Simulation summary

tetragonal AlLa6Mg (P4/mmm), +1% uniaxial strain parallel to [001] by GGA-PBE => DOS within ~0.2 eV of E_F 1.192 states/eV per atom
tetragonal MgSSnTe (P4/mmm), at a pressure of 1.5 GPa by GGA-PBE => DOS within ~0.2 eV of E_F 0.101 states/eV per atom